- Ga7AlSb8 (Pmm2), -0.8% biaxial strain in the (001) plane: HSE06@PBE calculated direct gap E$_{g}$,dir 0.877 eV
- tetragonal BaTiO3 (P4mm), +0.75% biaxial strain in the (100) plane: GW (G0W0@PBE) calculated direct gap E$_{g}$,dir 3.722 eV [observed: unstrained BaTiO3 (P4mm): smallest direct gap 3.05 eV (298 K, optical absorption)]
- Pb5Zr3Sn2O15 (R3m): PBE enthalpy of formation -2.06 eV/atom
- Al2SeS (P-6m2): PBE+D3 G$_{H}$ 19.09 GPa, E$_{Hill}$ 48.07 GPa, elastic stiffness c11 100.9 GPa, elastic stiffness c12 26.17 GPa, elastic stiffness c13 10.49 GPa